Simulation summary

- ReSeTe [P$\bar{6}$m2, hexagonal]: rVV10 density of states within about 0.2 eV of the Fermi level 0.974 states/eV per atom
- Y$_{2}$AgO$_{4}$ [I4/mmm, tetragonal]: LDA (remark: doubtful) density of states within about 0.2 eV of the Fermi level 0.074 states/eV per atom